DFT results

When an O atom (bonded to 2 In and 1 Zn at 1.92 to 2.16 Å) in amorphous In-Ga-Zn-O (In:Ga:Zn = 4:2:3) (defect-free, quenched sample 6) is calculated with r²SCAN (remark: such values missed their lab check; a learned potential made the glass), the quadrupole coupling C_Q of ¹⁷O is 5.04 MHz and the field-gradient asymmetry η is 0.17.

When an O atom (bonded to 1 In and 3 Zn; 2.73 Å from the defect) at an O vacancy holding two H (charge 0; as two H on metals; the missing O was bonded to 2 In and 2 Zn; nearest metals In at 2.1 Å, Zn at 2.2 Å, Zn at 2.3 Å, In at 2.3 Å and Zn at 3.3 Å) in amorphous In-Zn-O with In:Zn = 2:1 is calculated with LAK on r2SCAN geometries (remark: such values missed their lab check; a learned potential made the glass), the quadrupole coupling C_Q of ¹⁷O is -0.80 MHz.

When an O atom (bonded to 1 In and 3 Zn; 2.90 Å from the defect) at an O vacancy holding one H (charge -1; as H on metal; the missing O was bonded to 1 In and 3 Zn; nearest metals In at 1.4 Å, Zn at 2.2 Å, Zn at 2.4 Å, Zn at 3.0 Å and In at 3.2 Å) in amorphous-phase InGaZnO4 is calculated with HSE06 on r2SCAN geometries (remark: such values missed their lab check; a learned potential made the glass; metals trap two of the electrons, and in HSE06 such forms are almost never as stable as charge +1; includes a lasting rearrangement of the glass), the quadrupole coupling C_Q of ¹⁷O is 1.16 MHz.

When an O atom (bonded to 2 In and 1 Zn; to 2 In and 2 Zn without the defect; 2.94 Å from the defect) at interstitial H (charge -1; as H on metal; nearest metals Zn at 1.6 Å, Zn at 1.7 Å, In at 2.7 Å, In at 3.4 Å and Ga at 3.6 Å) in amorphous In-Ga-Zn-O (In:Ga:Zn = 5:1:6) is calculated with LAK on r2SCAN geometries (remark: such values missed their lab check; a learned potential made the glass; usually not the lowest form at this charge; includes a lasting rearrangement of the glass), the quadrupole coupling C_Q of ¹⁷O is 4.19 MHz.

When an O atom (bonded to 1 In, 1 Ga and 2 Zn; 2.85 Å from the defect) (the lower in coupling of 2 such) at an O vacancy (charge 0; the missing O was bonded to 1 Ga and 2 Zn; nearest metals Ga at 1.5 Å, Zn at 1.7 Å, Zn at 1.7 Å, Zn at 3.4 Å and Zn at 3.4 Å) in amorphous In-Ga-Zn-O (In:Ga:Zn = 1:1:4) is calculated with LAK on r2SCAN geometries (remark: such values missed their lab check; a learned potential made the glass), the quadrupole coupling C_Q of ¹⁷O is 1.54 MHz.

When an O atom (bonded to 2 In, 1 Ga and 1 Zn; 3.08 Å from the defect) at interstitial H (charge -1; as a hydroxyl; nearest metals Zn at 2.4 Å, Ga at 2.5 Å, In at 2.7 Å, In at 2.7 Å and In at 2.7 Å) in amorphous In-Ga-Zn-O (In:Ga:Zn = 2:1:3) is calculated with HSE06 on r2SCAN geometries (remark: such values missed their lab check; a learned potential made the glass; metals trap two of the electrons, and in HSE06 such forms are almost never as stable as charge +1; includes a lasting rearrangement of the glass), the quadrupole coupling C_Q of ¹⁷O is -2.23 MHz.

When an O atom (bonded to 1 In and 3 Ga; 3.26 Å from the defect) at an O vacancy (charge +2; the missing O was bonded to 3 Ga; nearest metals Ga at 2.0 Å, Ga at 2.2 Å, Ga at 2.3 Å, Ga at 3.2 Å and Ga at 3.9 Å) in amorphous In-Ga-O with In:Ga = 1:5 is calculated with HSE06 on r2SCAN geometries (remark: such values missed their lab check; a learned potential made the glass), the quadrupole coupling C_Q of ¹⁷O is -1.63 MHz.

We ran r²SCAN on an O atom (bonded to 1 In and 2 Zn; 3.61 Å from the defect) at interstitial H (charge -1; as H on metal; nearest metals Zn at 1.6 Å, In at 2.0 Å, Zn at 2.3 Å, Zn at 2.8 Å and In at 3.3 Å) in amorphous In-Zn oxide (In:Zn = 1:2) (remark: such values missed their lab check; a learned potential made the glass; usually not the lowest form at this charge) and found that its quadrupole coupling C_Q of ¹⁷O is 5.11 MHz and its field-gradient asymmetry η is 0.38.

We ran r²SCAN on an O atom (bonded to 2 In and 1 Ga; 2.42 Å from the defect) at interstitial H (charge -1; as H on metal; nearest metals In at 1.8 Å, Zn at 1.9 Å, Ga at 2.7 Å, In at 2.9 Å and In at 3.3 Å) in amorphous In-Ga-Zn oxide (In:Ga:Zn = 3:1:1) (remark: such values missed their lab check; a learned potential made the glass; usually not the lowest form at this charge) and found that its quadrupole coupling C_Q of ¹⁷O is 5.39 MHz and its field-gradient asymmetry η is 0.63.

We ran r²SCAN on an O atom (bonded to 3 In and 1 Ga; 3.95 Å from the defect) at interstitial H (charge -1; as a hydroxyl; nearest metals Ga at 2.4 Å, Ga at 2.6 Å, Zn at 2.6 Å, In at 2.7 Å and In at 2.8 Å) in amorphous In-Ga-Zn oxide (In:Ga:Zn = 5:1:3) (remark: such values missed their lab check; a learned potential made the glass; it may ionize in a larger cell; metals trap two of the electrons, and in HSE06 such forms are almost never as stable as charge +1; includes a lasting rearrangement of the glass) and found that its quadrupole coupling C_Q of ¹⁷O is 2.20 MHz and its field-gradient asymmetry η is 0.22.

We ran HSE06 on r2SCAN geometries on an O atom (bonded to 4 In at 2.09 to 2.28 Å) in amorphous In2O3 (defect-free, quenched sample 1) (remark: such values missed their lab check; a learned potential made the glass) and found that its quadrupole coupling C_Q of ¹⁷O is 2.52 MHz.

When an O atom (bonded to 1 In, 1 Ga and 2 Zn; to 1 In and 2 Zn without the defect; 3.63 Å from the defect) at interstitial H (charge +1; as a hydroxyl; nearest metals In at 2.5 Å, Zn at 2.5 Å, Zn at 2.5 Å, Ga at 2.7 Å and Ga at 3.0 Å) in amorphous In-Ga-Zn-O (In:Ga:Zn = 3:1:2) is calculated with HSE06 on r2SCAN geometries (remark: such values missed their lab check; a learned potential made the glass), the quadrupole coupling C_Q of ¹⁷O is -3.54 MHz.

We ran r²SCAN on an O atom (bonded to 2 In, 1 Ga and 1 Zn; 3.81 Å from the defect) at interstitial H (charge -1; as a hydroxyl; nearest metals Zn at 2.5 Å, In at 2.6 Å, In at 2.7 Å, In at 3.4 Å and In at 3.6 Å) in amorphous In-Ga-Zn-O (In:Ga:Zn = 10:1:1) (remark: such values missed their lab check; a learned potential made the glass; it may ionize in a larger cell; metals trap two of the electrons, and in HSE06 such forms are almost never as stable as charge +1; includes a lasting rearrangement of the glass) and found that its quadrupole coupling C_Q of ¹⁷O is 2.65 MHz and its field-gradient asymmetry η is 0.41.

When an O atom (bonded to 2 In and 1 Zn; 2.65 Å from the defect) at an O vacancy holding one H (charge -1; as H on metal; the missing O was bonded to 2 In and 1 Ga; nearest metals In at 1.9 Å, Ga at 2.1 Å, In at 2.3 Å, Zn at 2.7 Å and Zn at 3.2 Å) in amorphous In-Ga-Zn-O (In:Ga:Zn = 2:1:1) is calculated with r²SCAN (remark: such values missed their lab check; a learned potential made the glass; it may ionize in a larger cell; metals trap two of the electrons, and in HSE06 such forms are almost never as stable as charge +1), the quadrupole coupling C_Q of ¹⁷O is 4.74 MHz and the field-gradient asymmetry η is 0.26.

When an O atom (bonded to 1 In and 3 Zn; 3.87 Å from the defect) at an O vacancy holding one H (charge +1; as H on metal; the missing O was bonded to 3 In and 1 Zn; nearest metals Zn at 2.0 Å, In at 2.1 Å, In at 2.2 Å, In at 2.7 Å and Zn at 2.8 Å) in amorphous In-Zn-O with In:Zn = 1:3 is calculated with HSE06 on r2SCAN geometries (remark: such values missed their lab check; a learned potential made the glass), the quadrupole coupling C_Q of ¹⁷O is -3.07 MHz.

When an O atom (bonded to 2 In and 2 Zn; 3.10 Å from the defect) at interstitial H (charge -1; as a hydroxyl; nearest metals Zn at 2.1 Å, In at 2.5 Å, In at 2.5 Å, In at 2.6 Å and In at 3.2 Å) in amorphous In-Zn-O with In:Zn = 5:1 is calculated with HSE06 on r2SCAN geometries (remark: such values missed their lab check; a learned potential made the glass; it may ionize in a larger cell; metals trap two of the electrons, and in HSE06 such forms are almost never as stable as charge +1), the quadrupole coupling C_Q of ¹⁷O is -2.59 MHz.